Simulation summary

LDA+U run on TiHfY₂O₇ [Cm], (010) plane strained biaxially by -2% finished: reciprocal of the direction-averaged inverse hole effective mass = 1.422 m_e
DFT-PBE run on ordered Ta₀.₂₅Nb₀.₇₅N [C2], under +1.5% shear between [100] and [001] (remark: doubtful: the k-points may have missed a band edge, or a crossing of bands) finished: reciprocal of the direction-averaged inverse hole effective mass = 0.809 m_e
RPBE run on PdAg₂Br₄ [P4/mmm], at the lattice parameters of K₂PdBr₄ finished: reciprocal of the direction-averaged inverse hole effective mass = 3.337 m_e
DFT-PBEsol run on ordered Ge₁.₅Si₁.₅N₄ [R3̄m] finished: reciprocal of the direction-averaged inverse hole effective mass = 0.824 m_e, Hill shear modulus = 205.4 GPa, Young's modulus E in the Hill approximation = 490.6 GPa, stiffness matrix element C11 = 584.5 GPa, stiffness matrix element C12 = 128.9 GPa
DFT-PBEsol run on wurtzite AlN [P63mc] finished: reciprocal of the direction-averaged inverse hole effective mass = 0.636 m_e
DFT-PBE run on ordered Sn₀.₅Ge₀.₅O₂ [P2₁/c], +1% (001) biaxial strain, out-of-plane dimension fixed finished: reciprocal of the direction-averaged inverse hole effective mass = 1.563 m_e, strain energy = 2.306 meV atom⁻¹, half-trace of the in-plane stress tensor (compression negative) = 3.716 GPa
DFT-r2SCAN run on WSeO₆ [P2₁], at the lattice parameters of WMoO₆ (remark: doubtful) finished: reciprocal of the direction-averaged inverse hole effective mass = 1.739 m_e
DFT (LDA) run on BeLiAs [P4/nmm], +2% uniaxial deformation along [100], cell otherwise fixed finished: reciprocal of the direction-averaged inverse hole effective mass = 0.289 m_e, strain energy = 2.636 meV atom⁻¹, tension-positive uniaxial stress = 3.118 GPa
GFN1-xTB (tight binding) run on SnSi₅C₆ [R3], (0001) plane strained biaxially by +1.6% finished: reciprocal of the direction-averaged inverse hole effective mass = 0.931 m_e, strain energy = 8.246 meV atom⁻¹, half-trace of the in-plane stress tensor (compression negative) = 6.948 GPa
DFT-r2SCAN run on Li2GeO3 [Cmc21] (remark: doubtful) finished: reciprocal of the direction-averaged inverse hole effective mass = 2.758 m_e
DFT-PBEsol run on Ruddlesden-Popper ZrSr₂O₄ [I4/mmm], (001) plane strained biaxially by -4.5% (remark: doubtful) finished: reciprocal of the direction-averaged inverse hole effective mass = 0.787 m_e
GLLB-SC run on RbTl₅Cl₅Br [Pmmm], (001) plane strained biaxially by -2.4% finished: reciprocal of the direction-averaged inverse hole effective mass = 0.547 m_e
LAK run on ScInAl2N4 [I-4] finished: reciprocal of the direction-averaged inverse hole effective mass = 1.626 m_e
DFT-PBEsol run on Al2GeO5 [Pnma] (remark: doubtful) finished: reciprocal of the direction-averaged inverse hole effective mass = 3.439 m_e
DFT-PBE run on HfZrPb₂O₆ [R3m], -0.8% uniaxial deformation along [0001] (remark: doubtful) finished: reciprocal of the direction-averaged inverse hole effective mass = 0.902 m_e
DFT-PBE run on ordered GeS₁.₅Se₀.₅, atomically thin sheet, at the lattice parameters of Sn₂S₃Se (remark: doubtful) finished: reciprocal of the direction-averaged inverse hole effective mass = 0.568 m_e
DFT (LDA) run on SnMg₂O₃ [P3̄m1] finished: reciprocal of the direction-averaged inverse hole effective mass = 1.066 m_e
DFT-PBEsol run on ZnBeSTe [Cm], (001) plane strained biaxially by +1.6% finished: reciprocal of the direction-averaged inverse hole effective mass = 0.316 m_e, strain energy = 3.341 meV atom⁻¹, half-trace of the in-plane stress tensor (compression negative) = 1.776 GPa
DFT-PBEsol run on AlBiSc₂O₆ [Cm] finished: reciprocal of the direction-averaged inverse hole effective mass = 1.206 m_e
DFT-PBE run on SnAs₂S₄ [Pnma] finished: reciprocal of the direction-averaged inverse hole effective mass = 1.796 m_e
DFT-PBEsol run on Rb₂GeSe₃ [C2/m] finished: reciprocal of the direction-averaged inverse hole effective mass = 1.494 m_e
DFT-PBEsol run on HfGeSi₂O₈ [Pmmm], at 20 gigapascals finished: reciprocal of the direction-averaged inverse hole effective mass = 1.584 m_e
DFT-PBEsol run on Sn₂ZrSr₃O₉ [P3̄m1] finished: reciprocal of the direction-averaged inverse hole effective mass = 1.160 m_e
vdW-DF-C09 run on CuBiO2 [Immm], -0.75% biaxial strain in the (010) plane (remark: doubtful) finished: reciprocal of the direction-averaged inverse hole effective mass = 1.355 m_e